First-principles data

With PBE+U, we obtain for ordered ZnSe0.5S0.5(100) in #31 (film thickness 5.8 Å) an ionisation energy of 6.15 eV.
With PBEsol, we obtain for LiBiO3(11-20) in #167 (film thickness 5.5 Å) an ionisation energy of 7.19 eV.
Calculations on orthorhombic ZnGeN2(100) in #33 (film thickness 8.2 Å) with PBEsol yield an ionisation energy of 5.58 eV.
With revPBE+D3, we obtain for Ga2AlPAs2(100) in #119 (film thickness 5.9 Å) an ionisation energy of 5.05 eV.
Calculations on ordered Hg0.2Zn0.8Se0.6Te0.4(11-20) in #160 (film thickness 6.2 Å) with LDA yield an ionisation energy of 5.61 eV.
With PBE0@PBE, we obtain for Cd2ZnS2Se(11-20) in #156 (film thickness 6.2 Å) an ionisation energy of 6.89 eV.
Calculations on a two-dimensional structure of As2Se3 in #12 (1 layer thick) with PBE0@PBE yield an ionisation energy of 5.77 eV.
Calculations on a two-dimensional structure of ordered InTe0.5Se0.5 in #160 (1 layer thick) with r2SCAN+D3(BJ) (remark: doubtful) yield an ionisation energy of 5.55 eV.
With HSE06, we obtain for ordered Ga0.25Al0.75Sb(11-20) in #160 (film thickness 10.9 Å) an ionisation energy of 5.17 eV.
With vdW-DF-cx, we obtain for a (110) slab of diamond (C) (8.8 Å thick hydrogen-passivated film) an ionisation energy of 3.24 eV.
With PBE0@PBE, we obtain for the (010) surface of In2GaPAs2 in Cm (4.2 Å film) an ionisation energy of 5.97 eV.
With PBE, we obtain for ordered In0.5Al0.5N(100) in #33 (film thickness 11.5 Å) an ionisation energy of 5.23 eV.
Calculations on NaBeAs(11-20) in #194 (film thickness 5.7 Å) with PBEsol yield an ionisation energy of 4.52 eV.
With HSE06@PBE, we obtain for ordered AlP0.2As0.8(010) in #8 (film thickness 4.0 Å) an ionisation energy of 6.13 eV.
With PBEsol, we obtain for Fe2P-type BaCl2(10-10) (film thickness 13.8 Å) an ionisation energy of 6.86 eV.
Calculations on a (110) slab of clausthalite (PbSe) (film thickness 10.8 Å) with r²SCAN yield an ionisation energy of 4.47 eV.